- K2SnBr4 (space group C2/m): HSE06 lattice constant a 14.86 Å, lattice constant b 4.359 Å, lattice constant c 9.191 Å, density 3.363 g/cm³, mean distance to the nearest neighbour 3.093 Å, β of the conventional cell 121.1 °
- W3MoSe8 (space group P-6m2), +2.4% biaxial strain in the (0001) plane: r²SCAN+rVV10 lattice constant a 3.380 Å, lattice constant c 25.99 Å, density 8.258 g/cm³, mean distance to the nearest neighbour 2.547 Å, shortest distance from Se to its first shell of neighbours 2.545 Å, longest distance from Se to its first shell of neighbours 2.548 Å
- Al₂VTi (space group I4/mmm, tetragonal): r2SCAN lattice constant a 3.875 Å, lattice constant c 8.004 Å, density 4.222 g/cm³, mean distance to the nearest neighbour 2.740 Å
- PtCaH₄ (space group Immm, orthorhombic): r2SCAN lattice constant a 3.917 Å, lattice constant b 4.794 Å, lattice constant c 6.905 Å, density 6.125 g/cm³, mean distance to the nearest neighbour 1.790 Å, mean distance from Pt to its 4 nearest neighbours 1.633 Å
- ordered Mg₀.₅Hg₀.₅S (space group R3m, rhombohedral): r2SCAN lattice constant a 4.107 Å, lattice constant c 19.95 Å, density 4.939 g/cm³, mean distance to the nearest neighbour 2.480 Å, shortest distance from Hg to its first shell of neighbours 2.554 Å, longest distance from Hg to its first shell of neighbours 2.562 Å
- BaCaAg2Te2F2 (space group P4mm): r2SCAN lattice constant a 4.338 Å, lattice constant c 9.790 Å, density 6.187 g/cm³, mean distance to the nearest neighbour 2.692 Å, shortest distance from F to its first shell of neighbours 2.436 Å, longest distance from F to its first shell of neighbours 2.665 Å
- HgCdBeTe₃ (space group Cm, monoclinic): r2SCAN lattice constant a 14.63 Å, lattice constant b 4.383 Å, lattice constant c 6.334 Å, density 6.388 g/cm³, mean distance to the nearest neighbour 2.582 Å, β of the conventional cell 115.6 °
- LiNa₂PSe₄ (space group I4̄, tetragonal): r2SCAN lattice constant a 7.137 Å, lattice constant c 7.801 Å, density 3.341 g/cm³, mean distance to the nearest neighbour 2.467 Å
- Ga₂Pt₃Sr (space group P6/mmm, hexagonal): r2SCAN lattice constant a 5.667 Å, lattice constant c 3.962 Å, density 12.24 g/cm³, mean distance to the nearest neighbour 2.686 Å
- NiSrTeO₆ (space group P312, trigonal), (0001) biaxial strain, ε = +1.2%: r2SCAN lattice constant a 5.072 Å, lattice constant c 5.398 Å, density 5.107 g/cm³, mean distance to the nearest neighbour 1.961 Å, shortest distance from Sr to its first shell of neighbours 2.526 Å, longest distance from Sr to its first shell of neighbours 2.526 Å
- NbTlNa₂O₄ (space group I4̄2m, tetragonal), (001) biaxial strain, ε = -3%: r2SCAN lattice constant a 5.709 Å, lattice constant c 8.132 Å, density 5.104 g/cm³, mean distance to the nearest neighbour 2.074 Å, shortest distance from Na to its first shell of neighbours 2.293 Å, longest distance from Na to its first shell of neighbours 2.293 Å
- Co4ZrTaSi4 (space group Cmmm), +1.6% biaxial strain in the (001) plane: r2SCAN lattice constant a 5.250 Å, lattice constant b 9.773 Å, lattice constant c 5.125 Å, density 7.833 g/cm³, mean distance to the nearest neighbour 2.345 Å, shortest distance from Ta to its first shell of neighbours 2.824 Å
- Al₄Ga₃InN₈ (space group P3m1, trigonal): r2SCAN lattice constant a 3.182 Å, lattice constant c 20.77 Å, density 4.961 g/cm³, mean distance to the nearest neighbour 1.917 Å
- AlGa₂P₂Sb (space group P3m1, trigonal): r2SCAN lattice constant a 4.019 Å, lattice constant c 9.864 Å, density 4.214 g/cm³, mean distance to the nearest neighbour 2.407 Å, shortest distance from Ga to its first shell of neighbours 2.359 Å, longest distance from Ga to its first shell of neighbours 2.642 Å
- MgZnSn (space group P63mc): PBEsol lattice constant a 4.476 Å, lattice constant c 7.213 Å, density 5.529 g/cm³, mean distance to the nearest neighbour 2.750 Å
- In₄As₂NP (space group Cm, monoclinic), under 0.5 GPa pressure: r2SCAN lattice constant a 15.03 Å, lattice constant b 4.080 Å, lattice constant c 7.048 Å, density 5.668 g/cm³, mean distance to the nearest neighbour 2.388 Å, shortest distance from In to its first shell of neighbours 2.224 Å